Formula & System & Functional & Remark & Result \\
\hline
amorphous Ta₂O₅ film surface with an areal OH density of 4.7/nm² & reaction O-H* + Hf(NEtMe)4 → O-Hf(NEtMe)3* + HNEtMe (Hf(NEtMe)4 = tetrakis(ethylmethylamido)hafnium), supercell area 1.27 nm², p_gas = 10 Pa & transition-state theory on HSE06-D3(BJ)//r²SCAN+rVV10 & not checked against measurements; an upper limit; one patch of a glass that a learned potential made; the slab has a lower form & Arrhenius activation energy of desorption of the gaseous product (250 °C) 0.91 eV; log10 of the rate constant of desorption of the gaseous product in s⁻¹ (250 °C) 9.5 \\
bare Mo(110) & reaction C2H5O* + H2O → EtOH + OH* at a full inhibitor layer of ethanol (bound by EtOH → C2H5O* + ½ H2; 5.9 per nm²), 1.54 nm² cell, gas at 10 Pa & transition-state theory on r²SCAN+rVV10 & this method missed its lab check on layers' densities and losses; the reference surface relaxed to a lower form & Arrhenius activation energy of desorption of the gaseous product (250 °C) 0.86 eV; log10 of the prefactor of desorption of the gaseous product in s⁻¹ (250 °C) 17.8; log10 of the rate constant of desorption of the gaseous product in s⁻¹ (250 °C) 9.5 \\
model native oxide of Mo: a-MoO₃, 4.1 OH nm⁻² & reaction O-H* + Hf(OiPr)4 → O-Hf(OiPr)3* + iPrOH (Hf(OiPr)4 = tetraisopropoxohafnium), supercell area 1.46 nm², p_gas = 10 Pa & transition-state theory on r²SCAN+rVV10 & not checked against measurements; an upper limit; one patch of a glass that a learned potential made; with estimated vibrations & Arrhenius activation energy of desorption of the gaseous product (250 °C) 0.84 eV; log10 of the prefactor of desorption of the gaseous product in s⁻¹ (250 °C) 15.9; log10 of the rate constant of desorption of the gaseous product in s⁻¹ (250 °C) 7.7 \\
SiOCH, modeled as methylated amorphous SiO₂ with 2.8 Si-CH₃ and 1.4 OH per nm² & reaction O-H* + AlMe2(OiPr) → O-AlMe2* + iPrOH (AlMe2(OiPr) = isopropoxodimethylaluminium), supercell area 1.45 nm², p_gas = 10 Pa & transition-state theory on optB88-vdW//r²SCAN+rVV10 & not checked against measurements; an upper limit; one patch of a glass that a learned potential made; the slab may have a lower form & Arrhenius activation energy of desorption of the gaseous product (250 °C) 1.39 eV; log10 of the rate constant of desorption of the gaseous product in s⁻¹ (250 °C) 4.7 \\
wurtzite-structure (B4) CoO(0001) with 5.7 bridging OH per nm², standing in for the native oxide of cobalt & reaction Ru(EtCp)2 → C14H17Ru* + H* (by C-H scission, and then H2O leaves to the gas; Ru(EtCp)2 = bis(ethylcyclopentadienyl)ruthenium) at a full inhibitor layer of aniline (bound by aniline + OH* → C6H6N* + H2O; 3.6 per nm²), less one molecule per cell,, supercell area 1.40 nm², p_gas = 10 Pa & transition-state theory on optB88-vdW//r²SCAN+rVV10 & not checked against measurements; other bonds change too; the reference layer relaxed to a lower form; this method nearly closes the oxide's gap; with estimated vibrations & Arrhenius activation energy of desorption of the gaseous product (250 °C) 1.03 eV; log10 of the rate constant of desorption of the gaseous product in s⁻¹ (250 °C) 7.2 \\
NH₂/NH-terminated amorphous Si₃N₄ (4.3 NH₂/nm², 4.3 NH/nm²) & reaction N-H* + MoOF4 → N-MoOF3* + HF, supercell area 1.16 nm², p_gas = 10 Pa & transition-state theory on HSE06-D3(BJ)//r²SCAN+rVV10 & not checked against measurements; its edge-sharing tetrahedra may be unusually reactive; one patch of a glass that a learned potential made; the slab has a lower form; with estimated vibrations & Arrhenius activation energy of desorption of the gaseous product (250 °C) 0.44 eV; log10 of the rate constant of desorption of the gaseous product in s⁻¹ (250 °C) 10.1 \\
hydrogen-terminated 4H-SiC(0001) surface with one H bonded to each topmost Si & reaction Mo(CO)6 → Mo(CO)5* + CO, supercell area 0.98 nm², p_gas = 10 Pa & transition-state theory on optB88-vdW//r²SCAN+rVV10 & not checked against measurements; on the hexagonally stacked one of this polytype's two terraces & Arrhenius activation energy of desorption of the gaseous product (250 °C) 0.12 eV; log10 of the rate constant of desorption of the gaseous product in s⁻¹ (250 °C) 12.4 \\
bare Cu(111) surface & reaction [C6H6N]* + HfCp2Cl2 → Cl* + [C6H6N]Hf(C5H5)2Cl (HfCp2Cl2 = dichlorobis(cyclopentadienyl)hafnium) at a full inhibitor layer of aniline (bound by aniline → C6H6N* + ½ H2; 5.4 per nm²), less one molecule per cell,, supercell area 1.48 nm², p_gas = 10 Pa & transition-state theory on optB88-vdW//r²SCAN+rVV10 & not checked against measurements; a surface atom is drawn up, over an unknown barrier; with estimated vibrations & Arrhenius activation energy of desorption of the gaseous product (250 °C) 1.63 eV; log10 of the rate constant of desorption of the gaseous product in s⁻¹ (250 °C) 3.0 \\
amorphous HfO₂ film surface with an areal OH density of 6.7/nm² & reaction O-H* + SiPh(OMe)3 → O-SiPh(OMe)2* + MeOH (SiPh(OMe)3 = trimethoxy(phenyl)silane), supercell area 1.19 nm², p_gas = 10 Pa & transition-state theory on ωB97M-V//r²SCAN+rVV10 & not checked against measurements; one patch of a glass that a learned potential made & Arrhenius activation energy of desorption of the gaseous product (250 °C) 0.54 eV; log10 of the rate constant of desorption of the gaseous product in s⁻¹ (250 °C) 11.2 \\
hydroxylated m-ZrO₂(-111) with 4.5 bridging OH/nm² & reaction O-H* + HfCl4 → O-HfCl3* + HCl at a full inhibitor layer of trimethoxy(propyl)silane (bound by Si(nPr)(OMe)3 + H* → SiC5H13O2* + CH4O; 2.3 per nm²), less one molecule per cell,, supercell area 1.33 nm², p_gas = 10 Pa & transition-state theory on rev-vdW-DF2//r²SCAN+rVV10 & not checked against measurements; with estimated vibrations & Arrhenius activation energy of desorption of the gaseous product (250 °C) 0.35 eV; log10 of the rate constant of desorption of the gaseous product in s⁻¹ (250 °C) 11.8 \\
amorphous TiO₂ film surface with an areal OH density of 4.1/nm² & reaction O-H* + HfCl4 → O-HfCl3* + HCl at a full inhibitor layer of 3-hexyne (bound by hexyne + H* → C6H11*; 2.7 per nm²), supercell area 1.46 nm², p_gas = 10 Pa & transition-state theory on r²SCAN+rVV10 & not checked against measurements; one patch of a glass that a learned potential made; the rate leaves out the wait in a deeper state, so may be far too fast; the separated products may be too high; with estimated vibrations & Arrhenius activation energy of desorption of the gaseous product (250 °C) 0.57 eV; log10 of the prefactor of desorption of the gaseous product in s⁻¹ (250 °C) 15.8; log10 of the rate constant of desorption of the gaseous product in s⁻¹ (250 °C) 10.3 \\
F-terminated TiN(111) (a full F monolayer on the sites of the next N layer) & reaction Mo(CO)6 → Mo(CO)5* + CO, supercell area 0.93 nm², p_gas = 10 Pa & transition-state theory on optB88-vdW//r²SCAN+rVV10 & not checked against measurements & Arrhenius activation energy of desorption of the gaseous product (250 °C) 0.14 eV; log10 of the rate constant of desorption of the gaseous product in s⁻¹ (250 °C) 12.5 \\
amorphous Al₂O₃ film surface with an areal OH density of 7.2/nm² & reaction Mo(MeCp)(CO)2(NO) → Mo(MeCp)(CO)(NO)* + CO (Mo(MeCp)(CO)2(NO) = dicarbonyl(methylcyclopentadienyl)(nitrosyl)molybdenum), supercell area 1.11 nm², p_gas = 10 Pa & transition-state theory on optB88-vdW//r²SCAN+rVV10 & not checked against measurements; one patch of a glass that a learned potential made; the slab has a lower form & Arrhenius activation energy of desorption of the gaseous product (250 °C) 0.16 eV; log10 of the rate constant of desorption of the gaseous product in s⁻¹ (250 °C) 12.3 \\
OH-terminated a-WO₃ (4.1 OH/nm²) as a model for tungsten native oxide & reaction C2H3O2* + H* → AcOH at a full inhibitor layer of acetic acid (bound by AcOH + OH* → C2H3O2* + H2O; 3.4 per nm²), A = 1.46 nm² per cell & transition-state theory on HSE06-D3(BJ)//r²SCAN+rVV10 & r2SCAN+rVV10 missed its lab check on layers' densities and losses; one patch of a glass that a learned potential made & Arrhenius activation energy of desorption of the gaseous product (250 °C) 0.55 eV; log10 of the rate constant of desorption of the gaseous product in s⁻¹ (250 °C) 12.9 \\
H-capped silicon (100)-(2×1) surface, one H on each atom of the dimers & reaction Si-H* + Hf(MeCp)2Me2 → Si-Hf(MeCp)2Me* + CH4 (Hf(MeCp)2Me2 = dimethylbis(methylcyclopentadienyl)hafnium), supercell area 1.18 nm², p_gas = 10 Pa & transition-state theory on ωB97M-V//r²SCAN+rVV10 & not checked against measurements & Arrhenius activation energy of desorption of the gaseous product (250 °C) 0.11 eV; log10 of the rate constant of desorption of the gaseous product in s⁻¹ (250 °C) 11.4 \\
AlN(0001), with NH2 on three in four of the top Al atoms and NH3 on the rest & reaction N-H* + HfCp2Me2 → N-Hf(C5H5)2Me* + CH4 (HfCp2Me2 = bis(cyclopentadienyl)dimethylhafnium), 1.00 nm² cell, gas at 10 Pa & transition-state theory on optB88-vdW//r²SCAN+rVV10 & not checked against measurements; the polar slab has an unscreened field; with estimated vibrations & Arrhenius activation energy of desorption of the gaseous product (250 °C) 0.28 eV; log10 of the rate constant of desorption of the gaseous product in s⁻¹ (250 °C) 11.5 \\
amorphous InGaZnO4 with 6.9 OH per nm² & reaction [C4H9S]* + HfCl4 → Cl* + [C4H9S]HfCl3 at a full inhibitor layer of butanethiol (bound by BuSH + OH* → C4H9S* + H2O; 5.2 per nm²), 1.16 nm² cell, gas at 10 Pa & transition-state theory on optB88-vdW//r²SCAN+rVV10 & not checked against measurements; in the adsorbed product the ligand only bridges to the surface; one patch of a glass that a learned potential made; the separated products may be too high; the slab has a lower form; with estimated vibrations & Arrhenius activation energy of desorption of the gaseous product (250 °C) 1.51 eV; log10 of the rate constant of desorption of the gaseous product in s⁻¹ (250 °C) 7.0 \\
bare Ru(0001) surface & reaction C4H9S* + H2O → BuSH + OH* at a full inhibitor layer of butanethiol (bound by BuSH → C4H9S* + ½ H2; 5.7 per nm²), supercell area 1.57 nm², p_gas = 10 Pa & transition-state theory on rev-vdW-DF2//r²SCAN+rVV10 & r2SCAN+rVV10 missed its lab check on layers' densities and losses & Arrhenius activation energy of desorption of the gaseous product (250 °C) 1.00 eV; log10 of the rate constant of desorption of the gaseous product in s⁻¹ (250 °C) 9.7 \\